We ran r2SCAN on Y₃GaSi [#65] and found that its mean Bader basin volume (Y) is 20.2 Å³, its mean Bader basin volume (Ga) is 31.7 Å³ and its mean Bader basin volume (Si) is 30.8 Å³.

We ran r2SCAN on Y2Nb2GeSi [P4mm] and found that its electrons per atom (filled shells, Y 4d) is 2.1, its band centre from the Fermi level (filled shells, Y 4d) is -1.83 eV, its electrons per atom (filled shells, Nb 4d) is 4.3, its band centre from the Fermi level (filled shells, Nb 4d) is -1.88 eV, its electrons per atom (filled shells, Ge 4s) is 1.3 and its band centre from the Fermi level (filled shells, Ge 4s) is -8.73 eV.

When cupric bisulfate [#14] is calculated with r²SCAN shifted to the HSE06 gap, the refractive index at 589 nm (at 12° from c) is 1.57, the refractive index at 589 nm (along b) is 1.61 and the refractive index at 589 nm (at 13° from a) is 1.62.

When C12H16F4O4 [P-1] is calculated with r²SCAN+rVV10, the elastic constant (C11) is 26.5 GPa, the elastic constant (C12) is 4.8 GPa, the elastic constant (C13) is 7.3 GPa, the elastic constant (C22) is 29.8 GPa, the elastic constant (C23) is 10.9 GPa and the elastic constant (C33) is 28.1 GPa.

We ran r²SCAN+rVV10 on Y₈BTe₃Se₃ [#166] and found that its field gradient Vzz (B) is 0.00 ×10²¹ V/m², its field gradient Vzz (Te) is 5.25 ×10²¹ V/m², its field gradient's asymmetry (Te) is 0.02, its field gradient Vzz (Se) is -0.80 ×10²¹ V/m² and its field gradient's asymmetry (Se) is 0.28.

We ran r2SCAN on Y₂IrSi [#11] and found that its mean Bader basin volume (Y) is 16.2 Å³, its mean Bader basin volume (Ir) is 31.3 Å³ and its mean Bader basin volume (Si) is 24.8 Å³.

When Sr₃Pd₂Au₂Ge₄ [#71] is calculated with r2SCAN, the elastic constant (C44) is 30.5 GPa, the elastic constant (C55) is 30.0 GPa and the elastic constant (C66) is 23.7 GPa.

When Au₂GaAl [#160] is calculated with r2SCAN, the electrons per atom (filled shells, Au 5d) is 9.6, the band centre from the Fermi level (filled shells, Au 5d) is -5.28 eV, the electrons per atom (filled shells, Ga 4s) is 1.4, the band centre from the Fermi level (filled shells, Ga 4s) is -6.16 eV, the electrons per atom (filled shells, Ga 4p) is 2.1 and the band centre from the Fermi level (filled shells, Ga 4p) is -4.22 eV.

We ran r²SCAN+rVV10 on Rb₃HBrCl [#11] and found that its hole mass (along b) is 3.3 m_e and its hole mass (at 11° from the normal to the ab plane) is 34 m_e.

We ran r²SCAN+rVV10 on MnGeS₃ [#14] and found that its electron effective mass is 3.20 electron masses.

We ran r2SCAN on SrSc(PO₄)₂ [#12] and found that its log moment slope with log volume is 0.01 and its hydrostatic bulk modulus is 52.0 GPa.

When Hf₄Ga₂CN [#164] is calculated with r2SCAN, the nearest neighbours (Hf–N) is 2.25 Å, the nearest neighbours (Hf–C) is 2.26 Å and the nearest neighbours (Hf–Ga) is 2.88 Å.

We ran r2SCAN on Ca₂Rh₃Sn₅ [#36] and found that its nearest neighbours (Rh–Sn) is 2.62 Å, its nearest neighbours (Ca–Rh) is 2.86 Å and its nearest neighbours (Ca–Sn) is 3.16 Å.

When La₂Ni₄SnGe₃ [#115] is calculated with r2SCAN, the electrons per atom (filled shells, La 5d) is 2.3, the band centre from the Fermi level (filled shells, La 5d) is -2.73 eV, the electrons per atom (filled shells, La 4f) is 0.2, the band centre from the Fermi level (filled shells, La 4f) is -1.82 eV, the electrons per atom (filled shells, Ni 3d) is 8.9 and the band centre from the Fermi level (filled shells, Ni 3d) is -1.90 eV.

We ran r2SCAN on BaCuIn₂Ge [#107] and found that its mean Bader charge (Ba) is 1.23 e, its mean Bader charge (Cu) is -0.41 e, its mean Bader charge (In) is 0.03 e and its mean Bader charge (Ge) is -0.87 e.

We ran r2SCAN on BaAc₂Tl₃ [#123] and found that its field gradient Vzz (Ba) is -3.28 ×10²¹ V/m², its field gradient's asymmetry (Ba) is 0.00, its quadrupole coupling size (Ba) is 18.7 MHz, its highest NQR line (Ba) is 9.36 MHz, its field gradient Vzz (Ac) is 5.53 ×10²¹ V/m² and its field gradient's asymmetry (Ac) is 0.00.

We ran r²SCAN+rVV10 on Y₈PTe₃Se₃ [#166] and found that its reflectance (450 nm) is 25 %, its reflectance (550 nm) is 40 %, its reflectance (633 nm) is 47 % and its reflectance (650 nm) is 48 %.

When Na₃CrSiO₄(CO₃) [#11] is calculated with r²SCAN+U, the field gradient Vzz (C) is 2.89 ×10²¹ V/m² and the field gradient's asymmetry (C) is 0.14.

We ran r2SCAN on Au4InGa2 [R-3m] and found that its electrons per atom (filled shells, Ga 4s) is 1.4, its band centre from the Fermi level (filled shells, Ga 4s) is -6.20 eV, its electrons per atom (filled shells, Ga 4p) is 2.0 and its band centre from the Fermi level (filled shells, Ga 4p) is -3.94 eV.

When Sr₃BO₅ [#140] is calculated with r2SCAN, the mean Bader basin volume (Sr) is 15.8 Å³, the mean Bader basin volume (B) is 1.2 Å³ and the mean Bader basin volume (O) is 14.0 Å³.

When TaPd₃Zn₂ [#123] is calculated with r2SCAN, the interband ε2 (3 eV) is 14 and the interband ε2 (5 eV) is 7.6.

We ran r2SCAN on DyZn₅ [#191] and found that its unscreened plasma energy of free electrons is 5.33 eV, its least unscreened plasma energy over polarisations is 5.07 eV, its lowest plasmon is 11.87 eV, its sunlight absorbed by an opaque piece is 41 %, its daylight through a 10 nm film is 19 % and its width of hyperbolic range is 0.00 eV.

When AgHg₂InS₄ [#8] is calculated with r²SCAN+rVV10, the elastic constant (C44) is 12.1 GPa, the elastic constant (C55) is 14.7 GPa, the elastic constant (C66) is 11.9 GPa, the elastic constant (C15) is 8.2 GPa, the elastic constant (C25) is -0.5 GPa and the elastic constant (C35) is 1.3 GPa.

We ran r2SCAN on Sc₃Ru₃GeP₂ [#189] and found that its volume is 15.4 Å³ per atom.